Formula, Symmetry, Case, Method, Remark, Result
Cd5CrNi2O8, P4/mmm, -, SevenNet-0 (machine-learned potential), -, lowest optical phonon at the zone centre (negative if imaginary) -159.4 cm⁻¹
V₄Nb₃, #166, -, MACE-MPA-0 (machine-learned potential), doubtful: it relaxed to a cell whose proportions differ from the given one's by over 8%, lowest optical phonon at the zone centre (negative if imaginary) 129.6 cm⁻¹
C₁₀H₄F₃NO₂S, #14, at a pressure of 4 GPa, r2SCAN+D3(BJ), -, lowest optical phonon at the zone centre (negative if imaginary) 25.01 cm⁻¹
ordered In₀.₅Al₀.₅Sb, #160, +1% (0001) biaxial strain, PET-OMAD-S (machine-learned potential), -, lowest optical phonon at the zone centre (negative if imaginary) 45.08 cm⁻¹
RbCoO₆I, #149, -, MACE-MPA-0 (machine-learned potential), -, lowest optical phonon at the zone centre (negative if imaginary) 59.78 cm⁻¹
ordered Ir₃In₀.₅Al₀.₅, #123, -, MACE-MPA-0 (machine-learned potential), -, lowest optical phonon at the zone centre (negative if imaginary) 67.91 cm⁻¹
Fr2NiF6, Fm-3m, -, PET-MAD-S 1.6 (machine-learned potential), -, lowest optical phonon at the zone centre (negative if imaginary) 61.18 cm⁻¹
ordered Si₀.₅Ge₀.₅, #187, -0.75% (101̄0) biaxial strain, PET-MAD-S 1.6 (machine-learned potential), -, lowest optical phonon at the zone centre (negative if imaginary) 65.13 cm⁻¹
MgCoAl₄O₈, #216, -, DFT-HSE06, -, lowest optical phonon at the zone centre (negative if imaginary) 223.0 cm⁻¹
C₁₄H₁₂N₂O₄, #2, at a pressure of 1.5 GPa, r2SCAN+D3(BJ), -, lowest optical phonon at the zone centre (negative if imaginary) 68.38 cm⁻¹
Na₂BeSnP₂, #156, -, DFT-PBEsol, -, lowest optical phonon at the zone centre (negative if imaginary) 51.09 cm⁻¹; mean electronic relative permittivity 9.519; long-wavelength refractive index (mean over directions) 3.085
Ti₂MnRh₂AuGa₂, #115, -, PET-OMat-S (machine-learned potential), -, lowest optical phonon at the zone centre (negative if imaginary) 88.47 cm⁻¹
SbB4N5, I-4, -, DFT-PBEsol, doubtful, lowest optical phonon at the zone centre (negative if imaginary) 125.9 cm⁻¹
MoPtSi, #65, -, DFT-HSE06, -, lowest optical phonon at the zone centre (negative if imaginary) -120.7 cm⁻¹
C10H10Cl6IN2P, C2/m, -, PET-MAD-S 1.6+D3(BJ) (machine-learned potential), -, lowest optical phonon at the zone centre (negative if imaginary) -32.25 cm⁻¹
C₂H₆N₁₀S₂, #2, at a pressure of 6 GPa, r2SCAN+D3(BJ), -, lowest optical phonon at the zone centre (negative if imaginary) 129.7 cm⁻¹